DD-RSH-CAM gives a substitutional indium impurity at the zirconium site in m-ZrO2 a shortest In–O separation, defect charge +1 of 2.09 Å and a Δr(In) from the lattice site, q = +1 of 0.24 Å.